We ran PBEsol on Al4N3As (Pmm2, #25) (on the lattice of Ga4N3As) and found that its density of electronic states g(E) within roughly 0.2 eV on either side of the Fermi level is 0.103 states/eV per atom.
We ran HISS+SOC on SrPd (R-3m, #166) (on the lattice of SrCu) and found that its density of electronic states g(E) within roughly 0.2 eV on either side of the Fermi level is 0.563 states/eV per atom and its average Fermi velocity is 3.517 10⁵ m/s.
When TiMo4 (R-3m) is calculated with HSE06, the density of electronic states g(E) within roughly 0.2 eV on either side of the Fermi level is 0.403 states/eV per atom.
We ran HSE06 on Ga3Al2P4Bi (R3m, #160) and found that its density of electronic states g(E) within roughly 0.2 eV on either side of the Fermi level is 0.055 states/eV per atom.
When BaSrGaGe (Amm2) is calculated with LDA (VWN), the density of electronic states g(E) within roughly 0.2 eV on either side of the Fermi level is 0.605 states/eV per atom and the average Fermi velocity is 2.511 10⁵ m/s.
We ran PBEsol on BaCu2Al (R-3m, #166) and found that its density of electronic states g(E) within roughly 0.2 eV on either side of the Fermi level is 0.547 states/eV per atom and its average Fermi velocity is 5.401 10⁵ m/s.
We ran HSE12 on Ir3Zn (P-6m2, #187) and found that its density of electronic states g(E) within roughly 0.2 eV on either side of the Fermi level is 0.610 states/eV per atom and its average Fermi velocity is 5.175 10⁵ m/s.
We ran PBEsol on Sc2GeTe (P6_3/mmc, #194) (+3.6% uniaxial strain along [11-20], other dimensions held) and found that its density of electronic states g(E) within roughly 0.2 eV on either side of the Fermi level is 0.223 states/eV per atom, its energy relative to the unstrained structure is 10.30 meV/atom and its axial stress under uniaxial loading (tensile positive) is 3.996 GPa.
When ScPt2Ga (P4/mmm) is calculated with PBEsol, the density of electronic states g(E) within roughly 0.2 eV on either side of the Fermi level is 0.356 states/eV per atom, the average Fermi velocity is 6.647 10⁵ m/s, the Voigt–Reuss–Hill shear modulus is 50.89 GPa, the VRH Young's modulus is 138.8 GPa, the C11 is 210.7 GPa and the C12 is 167.6 GPa.
When Hg3Sb2I2 (P-1, #2) is calculated with rVV10 (remark: doubtful: it relaxed to a cell whose proportions differ from the given one's by over 8%), the density of electronic states g(E) within roughly 0.2 eV on either side of the Fermi level is 0.085 states/eV per atom, the Voigt–Reuss–Hill shear modulus is 7.23 GPa, the VRH Young's modulus is 19.38 GPa and the Poisson's ratio from the Hill-averaged bulk and shear moduli is 0.339.
When GeSiC (P3m1, #156) (at 1.5 GPa) is calculated with GFN1-xTB (tight binding), the density of electronic states g(E) within roughly 0.2 eV on either side of the Fermi level is 0.185 states/eV per atom.
When SbTe5 (P2/m, #10) (+3% biaxial strain in the (001) plane) is calculated with PBEsol, the density of electronic states g(E) within roughly 0.2 eV on either side of the Fermi level is 0.511 states/eV per atom, the energy relative to the unstrained structure is 6.310 meV/atom and the avg. in-plane stress (+ = tension) is 1.076 GPa.
When ZrPd2Au (I4/mmm, #139) (at 20 GPa) is calculated with HISS+SOC, the density of electronic states g(E) within roughly 0.2 eV on either side of the Fermi level is 0.247 states/eV per atom and the average Fermi velocity is 7.477 10⁵ m/s.
We ran TASK on Ba2Al3Ge (P-6m2, #187) and found that its density of electronic states g(E) within roughly 0.2 eV on either side of the Fermi level is 0.449 states/eV per atom.
When ZrV3B4 (Pmm2, #25) is calculated with optB86b-vdW, the density of electronic states g(E) within roughly 0.2 eV on either side of the Fermi level is 0.337 states/eV per atom.
When La2PtAu (Amm2, #38) is calculated with HSE06, the density of electronic states g(E) within roughly 0.2 eV on either side of the Fermi level is 0.698 states/eV per atom and the average Fermi velocity is 5.060 10⁵ m/s.